Simulation summary

[r²SCAN+rVV10] single NbOCl2 sheet adopting the NbOI2 crystal structure, at +4% strain along the halogen-bridged axis with the other axis held, uniform polarization reversal at fixed lattice (remark: not checked against measurements): switching barrier = 17.26 meV per 8-atom cell
[GGA-PBEsol] single layer of NbOI2-type NbOI2, at +1% biaxial strain, uniform polarization reversal at fixed lattice (remark: not checked against measurements): switching barrier = 9.14 meV per 8-atom cell